formula  system  theory  remark  shortest Ga-S bond distance (Ga coordination number 4) [Å]  longest Ga-S distance for 4-coordinate Ga [Å]  shortest Ga-S bond distance (Ga coordination number 6) [Å]  longest Ga-S distance for 6-coordinate Ga [Å]
an α-In2Se3-type monolayer of Ga2S3  at +4% biaxial strain, relaxed from a polar start, fourfold metal below and sixfold above  r2SCAN+rVV10  not checked against measurements  2.20  2.37  2.41  2.64